1. Hf1 O9 P2 Zn2 (space group I4cm): HSE06, on the structure from r2SCAN electronic permittivity in HSE06 2.84
2. C2 Cd1 O6 Pb1 (space group R-3): HSE06, on the structure from r2SCAN electronic permittivity in HSE06 3.27
3. Cs2 O13 W3 Y2 (space group P63/mmc): HSE06, on the structure from r2SCAN electronic permittivity in HSE06 2.75
4. As1 Ni1 P1 (space group Cc): HSE06, on the structure from r2SCAN+rVV10 electronic permittivity in HSE06 16.33
5. Li2Be2SbAs (space group P3m1): HSE06, on the structure from r2SCAN electronic permittivity in HSE06 10.66
6. Na3Ca2SbO6 (space group C2/m): HSE06, on the structure from r2SCAN electronic permittivity in HSE06 2.98
7. Hg2 Nb2 O6 Se1 (space group I-42d): HSE06, on the structure from r2SCAN electronic permittivity in HSE06 5.97
8. O2 Sr1 Tl2 (space group P-3m1): HSE06, on the structure from r2SCAN electronic permittivity in HSE06 5.85
9. Zn2SiO4 (space group R-3): HSE06, on the structure from r2SCAN electronic permittivity in HSE06 2.82
10. cubic CdO2: HSE06, on the structure from r2SCAN electronic permittivity in HSE06 3.50
11. In1 Li1 Se2 (space group R-3m): HSE06, on the structure from r2SCAN+rVV10 electronic permittivity in HSE06 7.27
12. NaSbBr2F2 (space group C2/c): HSE06, on the structure from r2SCAN electronic permittivity in HSE06 3.48
13. HgGaF4 (space group P-1): HSE06, on the structure from r2SCAN electronic permittivity in HSE06 2.73
14. Bi1 F6 O1 Ta1 (space group P21): HSE06, on the structure from r2SCAN electronic permittivity in HSE06 2.70
15. Rb3LuGe3O9 (space group P212121): HSE06, on the structure from r2SCAN electronic permittivity in HSE06 2.62
16. Br3 Rb1 (space group R-3m): HSE06, on the structure from r2SCAN electronic permittivity in HSE06 3.55